Calculated properties

r2SCAN+rVV10 shifted to the HSE06 gap predicts that Pu3TeBr7 (P3m1) has a calculated absorption onset relative to the band gap of 0.11 eV, a direct optical absorption onset E_onset at 10 μm⁻¹ of 3.02 eV, a direct absorption coefficient at 589 nm of 0.00 per μm and an ideal solar conversion efficiency of a 0.5 micron thick PV cell without phonon-assisted absorption of 7.9 %.

r2SCAN+rVV10 shifted to the HSE06 gap gives Cu2AuF8 (C2/m) a calculated absorption onset relative to the band gap of 0.10 eV, a direct optical absorption onset E_onset at 10 μm⁻¹ of 0.71 eV, a direct absorption coefficient at 589 nm of 14 per μm and an ideal solar conversion efficiency of a 0.5 micron thick PV cell without phonon-assisted absorption of 17.3 %.

r2SCAN+rVV10 shifted to the HSE06 gap gives LaPI (C2/m) a calculated absorption onset relative to the band gap of 0.34 eV, a direct optical absorption onset E_onset at 10 μm⁻¹ of 2.72 eV, a direct absorption coefficient at 589 nm of 1.2 per μm and an ideal solar conversion efficiency of a 0.5 micron thick PV cell without phonon-assisted absorption of 19.7 %.

r2SCAN+rVV10 shifted to the HSE06 gap predicts that C22H28MnN6O10S2 (P-1) has a calculated absorption onset relative to the band gap of 1.71 eV, a direct optical absorption onset E_onset at 10 μm⁻¹ of 4.74 eV, a direct absorption coefficient at 589 nm of 0.00 per μm and an ideal solar conversion efficiency of a 0.5 micron thick PV cell without phonon-assisted absorption of 0.5 %.

r2SCAN+U shifted to the HSE06 gap gives Ba3FeSbO7 (I4mm) a calculated absorption onset relative to the band gap of 0.77 eV, a direct optical absorption onset E_onset at 10 μm⁻¹ of 4.18 eV, a direct absorption coefficient at 589 nm of 0.00 per μm and an ideal solar conversion efficiency of a 0.5 micron thick PV cell without phonon-assisted absorption of 1.5 %.

r2SCAN+rVV10 shifted to the HSE06 gap gives Cs3RbOCl2 (Immm) a calculated absorption onset relative to the band gap of 1.71 eV, a direct optical absorption onset E_onset at 10 μm⁻¹ of 6.14 eV, a direct absorption coefficient at 589 nm of 0.083 per μm and an ideal solar conversion efficiency of a 0.5 micron thick PV cell without phonon-assisted absorption of 5.4 %.

r2SCAN+rVV10 shifted to the HSE06 gap predicts that Cd2SbAt (I-42d) has a calculated absorption onset relative to the band gap of 0.07 eV, a direct optical absorption onset E_onset at 10 μm⁻¹ of 2.26 eV, a direct absorption coefficient at 589 nm of 7.7 per μm and an ideal solar conversion efficiency of a 0.5 micron thick PV cell without phonon-assisted absorption of 29.0 %.

r2SCAN+rVV10 shifted to the HSE06 gap gives Cs3RhO3 (Cmcm) a calculated absorption onset relative to the band gap of 0.24 eV, a direct optical absorption onset E_onset at 10 μm⁻¹ of 3.88 eV, a direct absorption coefficient at 589 nm of 0.00 per μm and an ideal solar conversion efficiency of a 0.5 micron thick PV cell without phonon-assisted absorption of 5.8 %.